DFT results

CaMgSe2 [Cmcm] by GGA-PBEsol -> electron effective mass 0.23 m₀
CdHg4Se2STe2 [Cm] by SevenNet-l3i5 (machine-learned potential) -> enthalpy of formation -0.23 eV/atom
TiZrSe3Te [P3m1] by vdW-DF3-opt2 -> volume per atom 24.3 A^3/atom
InAl4As4Sb [I-4m2] by GGA-PBEsol (remark: doubtful) -> εs 13.1
CaPbSe2 [P4/mmm] by GGA-PBEsol -> volume per atom 27.1 A^3/atom
Sr2Pd2SbAs [C2/m] by r²SCAN -> highest Gamma-point phonon wavenumber of the calculated cell 225.7 1/cm, E_mix (ref. SrPdSb and SrPdAs, both P63/mmc) 7.047 meV/atom
Rb2VF4 [I4/mmm], biaxially strained by +1% in the (001) plane by MACE-MPA-0+D3(BJ) (machine-learned potential) -> volume per atom 18.1 A^3/atom
Ba3MgTe4 [Pm-3m] by HSE06 (remark: doubtful: the cell and its end members may not have kept one structure) -> E_mix (ref. BaTe and MgTe, both Fm-3m) 160.5 meV/atom
In2Ga2AlP5 [Imm2] by LDA -> electron effective mass 0.11 m₀
Nb2TiMo [F-43m], on the lattice of Nb2WMo by HSE06 -> computed E_gap 0.00 eV
AgHg2BSe4 [I-4], biaxially strained by +0.8% in the (001) plane by r²SCAN (remark: doubtful: the gap is so narrow that the bands may be crossed or inverted) -> computed smallest valence-to-conduction band gap at the same k-point 0.066 eV
Sc4GaN5 [Immm] by SevenNet-0 (machine-learned potential) -> lowest zone-center optical phonon frequency (negative if imaginary) 109.8 1/cm
SnPbTi2O6 [P4mm] by GGA-PBEsol -> electron effective mass 0.96 m₀
SrIn2Se4 [I422] by HSE12s -> computed E_gap 2.66 eV
BiO2 [C2/c] by GGA-PBEsol -> εs 30.3
Co4AlIn2Ge [Pmmm], biaxially strained by +4.5% in the (001) plane by GGA-PBEsol -> volume per atom 13.9 A^3/atom
Be2CuGaTe4 [I-42m] by LDA -> electron effective mass 0.32 m₀
GaAlN2 [P-4m2], at 5 GPa by SG4 -> volume per atom 10.6 A^3/atom
Pt2CoAl3 [P4/mmm], -1.5% uniaxial deformation along [110] by r²SCAN -> lowest zone-center optical phonon frequency (negative if imaginary) 50.39 1/cm
HfZrMoCu [F-43m] by optB88-vdW -> near-Fermi-level density of states (DOS, window half-width ≈ 0.2 eV) 0.706 states/eV per atom, mean magnitude of the group velocity on the Fermi surface 4.219 10⁵ m/s
In2Ga3P2As3 [R3m] by GGA-PBEsol -> enthalpy of formation -0.26 eV/atom
InS [Cmcm] by HSE06 -> computed E_gap 0.00 eV; vs observed: InS (orthorhombic, Pnnm): band gap 2.07 eV (4.2 K)
Cd4SSe2Te [R3m], biaxially strained by +2% in the (10-10) plane by r2SCAN+SOC -> strain-induced change in total energy 5.073 meV/atom, average in-plane stress (tensile positive) 1.379 GPa
Ti3InN [Pm-3m], biaxially strained by -2% in the (001) plane by GGA-PBEsol (remark: doubtful) -> strain-induced change in total energy 3.249 meV/atom